r2SCAN run on Pd7Bi2Se2 (palladium bismuth selenide) (C2/m, No. 12) finished: average QTAIM charge of Pd = -0.12 e, average QTAIM charge of Bi = 0.64 e, average QTAIM charge of Se = -0.22 e
r²SCAN+rVV10 run on TlGa5I6 (thallium gallium iodide) (C2/m, No. 12) finished: average QTAIM charge of Tl = 0.56 e, average QTAIM charge of Ga = 0.55 e, average QTAIM charge of I = -0.55 e
r2SCAN run on intermetallic MgZrPtGa (F-43m, No. 216) finished: average QTAIM charge of Mg = 1.60 e, average QTAIM charge of Zr = 1.54 e, average QTAIM charge of Pt = -2.27 e, average QTAIM charge of Ga = -0.88 e
r²SCAN+U run on CoP4O12 (P-1) finished: average QTAIM charge of Co = 1.93 e, average QTAIM charge of P = 3.87 e, average QTAIM charge of O = -1.45 e
r2SCAN run on MgZn2-type KAg2 finished: average QTAIM charge of K = 0.71 e, average QTAIM charge of Ag = -0.36 e
r2SCAN run on intermetallic Sr2InSn (P2_1/m, No. 11) finished: average QTAIM charge of Sr = 1.35 e, average QTAIM charge of In = -1.14 e, average QTAIM charge of Sn = -1.55 e
r2SCAN run on intermetallic YCu2 (P6/mmm, No. 191) finished: average QTAIM charge of Y = 1.68 e, average QTAIM charge of Cu = -0.84 e
r²SCAN+U run on Li3Cr2O5 (P-1) finished: average QTAIM charge of Li = 0.90 e, average QTAIM charge of Cr = 1.93 e, average QTAIM charge of O = -1.31 e
r²SCAN+rVV10 run on VP2O4Cl7 (P-1) finished: average QTAIM charge of V = 2.21 e, average QTAIM charge of P = 3.38 e, average QTAIM charge of O = -1.25 e, average QTAIM charge of Cl = -0.56 e
r2SCAN run on GaMoSbO6 (P42nm) finished: average QTAIM charge of Ga = 2.05 e, average QTAIM charge of Mo = 2.38 e, average QTAIM charge of Sb = 3.05 e, average QTAIM charge of O = -1.25 e
r2SCAN run on ScRh3C (scandium rhodium carbide) (Pm-3m, No. 221) finished: average QTAIM charge of Sc = 1.68 e, average QTAIM charge of Rh = -0.30 e, average QTAIM charge of C = -0.77 e
r2SCAN run on LaVON (P4/nmm) finished: average QTAIM charge of La = 1.92 e, average QTAIM charge of V = 1.18 e, average QTAIM charge of O = -1.35 e, average QTAIM charge of N = -1.75 e
r2SCAN run on intermetallic HfPd2Au (P4/mmm, No. 123) finished: average QTAIM charge of Hf = 1.84 e, average QTAIM charge of Pd = -0.68 e, average QTAIM charge of Au = -0.48 e
r2SCAN run on Pb2SiS4 (lead thiosilicate) (P2_1/c, No. 14) finished: average QTAIM charge of Pb = 1.13 e, average QTAIM charge of Si = 2.70 e, average QTAIM charge of S = -1.24 e
r2SCAN run on BaIrSnGe (barium iridium tin germanide) (P4/nmm, No. 129) finished: average QTAIM charge of Ba = 1.28 e, average QTAIM charge of Ir = -0.78 e, average QTAIM charge of Sn = -0.46 e, average QTAIM charge of Ge = -0.03 e
r2SCAN run on NaPaTiO5 (sodium protactinium titanium oxide) (C2/c, No. 15) finished: average QTAIM charge of Na = 0.90 e, average QTAIM charge of Pa = 3.03 e, average QTAIM charge of Ti = 2.25 e, average QTAIM charge of O = -1.24 e
r2SCAN run on CaYNi8C2 (calcium yttrium nickel carbide) (P6/mmm, No. 191) finished: average QTAIM charge of Ca = 1.29 e, average QTAIM charge of Y = 1.72 e, average QTAIM charge of Ni = -0.13 e, average QTAIM charge of C = -0.98 e
r2SCAN run on intermetallic PtZnIn (P-62m, No. 189) finished: average QTAIM charge of Pt = -1.24 e, average QTAIM charge of Zn = 0.46 e, average QTAIM charge of In = 0.78 e
r2SCAN run on Sc3ZnN (scandium zinc nitride) (Pm-3m, No. 221) finished: average QTAIM charge of Sc = 1.49 e, average QTAIM charge of Zn = -2.40 e, average QTAIM charge of N = -2.06 e
r2SCAN run on intermetallic Y2Au2Sn3 (Cmcm, No. 63) finished: average QTAIM charge of Y = 1.61 e, average QTAIM charge of Au = -0.90 e, average QTAIM charge of Sn = -0.48 e
r2SCAN run on CrRuRhSi (chromium ruthenium rhodium silicide) (F-43m, No. 216) finished: average QTAIM charge of Cr = 0.96 e, average QTAIM charge of Ru = -0.67 e, average QTAIM charge of Rh = -0.77 e, average QTAIM charge of Si = 0.48 e
r²SCAN+rVV10 run on Cs12PaO7 (cesium protactinium oxide) (R-3, No. 148) finished: average QTAIM charge of Cs = 0.57 e, average QTAIM charge of Pa = 2.83 e, average QTAIM charge of O = -1.38 e
r2SCAN run on intermetallic YMnCo4 (F-43m, No. 216) finished: average QTAIM charge of Y = 1.55 e, average QTAIM charge of Mn = 0.40 e, average QTAIM charge of Co = -0.49 e
r2SCAN run on intermetallic Ca4RhZn (C2/c, No. 15) finished: average QTAIM charge of Ca = 1.16 e, average QTAIM charge of Rh = -2.35 e, average QTAIM charge of Zn = -2.30 e